## trigonal GaInSb$_{2}$ in P3m1
r²SCAN results
average volume per atom: 32 Å3/atom

## BCl3 in P63/m, at 2 GPa
HSE06+D3 results
remark: without LO-TO splitting
highest phonon wavenumber at q = 0 (without LO–TO splitting): 958 cm^-1